* BiSb₃S₆, isolated sheet: HSE06 theoretical VBM–CBM gap 1.22 eV
* TaSiC2 (space group P3m1), P3m1 order with 12% unlike pairs: PBE (remark: doubtful: it includes the strain energy of another functional's geometry) E − E(P63mc ordering) -133.4 meV/atom
* SnSi₂Ge₃ (space group Imm2, #44), -1% [001] uniaxial strain: SevenNet-0 (machine-learned potential) atomic volume 24.0 Å3/atom
* Fe₂Co₃Pt₃ (space group P4̄m2, #115), shear strain of +4.5% between the [001] and [100] directions: PBEsol total magnetic moment per atom 1.48 μ_B/atom